crystal & system & theory & remark & result \\
\hline
gas-phase insertion reaction of SiH$_{2}$ with AlH(CH$_{3}$)$_{2}$ giving AlH(SiH$_{2}$CH$_{3}$)(CH$_{3}$) & - & r2SCAN-D4//ωB97X-D3(BJ) & - & H(products) − H(reactants) at 298 K -239.9 kJ mol⁻¹ \\
gas-phase reaction SiH2Cl2 → SiCl2 + H2 & - & r2SCAN-D4//PBE0-D3(BJ) & - & molar enthalpy of reaction, Δ_rH_m, at 298 K 156.2 kJ mol⁻¹ \\
gas-phase reaction Mg(thd)2 + H2O → Mg(OH)(thd) + Hthd & thd: 2,2,6,6-tetramethyl-3,5-heptanedionato & ωB97M-V//PBE0-D3(BJ) & not checked against measurements & molar enthalpy of reaction, Δ_rH_m, at 298 K 137.8 kJ mol⁻¹; Gibbs free energy of reaction at 298 K and 1 bar 118 kJ mol⁻¹; Gibbs free energy of reaction at 500 K and 1 bar 102 kJ mol⁻¹; Gibbs free energy of reaction at 700 K and 1 bar 85 kJ mol⁻¹ \\
gas-phase reaction InEt3 + NH3 → InEt2(NH2) + C2H6 & - & ωB97M-V//PBE0-D3(BJ) & not checked against measurements & molar enthalpy of reaction, Δ_rH_m, at 298 K -54.7 kJ mol⁻¹; Gibbs free energy of reaction at 298 K and 1 bar -53 kJ mol⁻¹; Gibbs free energy of reaction at 500 K and 1 bar -54 kJ mol⁻¹; Gibbs free energy of reaction at 700 K and 1 bar -55 kJ mol⁻¹ \\
gas-phase reaction Ni(dmap)2 → Ni(CH3NCH2CH(CH3)O)(dmap) + CH3 & dmap: 1-dimethylamino-2-propoxide & RPBE//PBE0-D3(BJ) & not checked against measurements; a ground state's spin is unsure & 298 K enthalpy of reaction 195.3 kJ mol⁻¹ \\
gas-phase reaction SiH3(NiPr2) → SiH2 + HNiPr2 & - & PBE0-D3(BJ) & not checked against measurements & molar enthalpy of reaction, Δ_rH_m, at 298 K 270.8 kJ mol⁻¹; entropy of reaction, ΔS$_{rxn}$ (T = 298 K, P = 1 bar) 161 J/(mol K) \\
gas-phase reaction Zr(MeCp)2Me(OMe) → Zr(MeCp)2HMe + HCHO & - & CCSD(T)//PBE0-D3(BJ) & not checked against measurements & molar enthalpy of reaction, Δ_rH_m, at 298 K 233.8 kJ mol⁻¹ \\
the gas-phase reaction Al(N(CH3)2)2(acac) → Al(N(CH3)2)2 + acac & acac: acetylacetonate & rev-vdW-DF2//PBE0-D3(BJ) & not checked against measurements & 298 K enthalpy of reaction 534.7 kJ mol⁻¹ \\